SnHfO3 (R3m), R3m before relaxation by r²SCAN => enthalpy of formation -2.70 eV atom⁻¹
BeOsSi (I4mm) by PET-OMat-S (machine-learned potential) => enthalpy of formation -0.48 eV atom⁻¹